DFT-PBEsol gives the (010) face of monoclinic AuFeSb<sub>4</sub> in P2<sub>1</sub>/c, no. 14 (slab thickness = 12.8 Å) a near-Fermi-level density of states (DOS, window half-width ≈ 0.2 eV) of 0.480 states/eV per atom, a spin polarization near the Fermi level of 2.70 % and a maximum site-projected spin moment of 1.014 μB. DFT-PBEsol gives tetragonal Ag<sub>2</sub>CaHfSb<sub>4</sub> in P4mm, no. 99 a near-Fermi-level density of states (DOS, window half-width ≈ 0.4 eV) of 0.381 states/eV per atom.